First-principles data

Formula & System & Theory & Ground-state Bader charge of Hf [e] & Q$_{Bader}$ of Hf (final state, incl. core-hole charge) [e] \\
\hline
hydroxylated ($\bar{1}$11) surface of monoclinic HfO$_{2}$ with 2.3 terminal and 2.3 bridging OH groups per nm² & surface Hf atom (bonded to 6 O, and to N of the adsorbate; 1.8 Å below the adsorbate-free surface's top heavy atom) beside intact adsorbed N2H4, adsorbed at a surface density of 0.76 × 10¹⁴ per cm² & r²SCAN on r²SCAN+rVV10 geometries & 2.65 & 2.78 \\